Within r2SCAN+rVV10, Mo2TiTe6 (R-3, rhombohedral) (in the Hf2TiTe6 lattice) is found to have a net spin moment of 0.47 Bohr magnetons per atom.
Nb2Tl (I4/mmm, tetragonal) was studied in SevenNet-0 (machine-learned potential), where its bulk modulus B equals 110 GPa.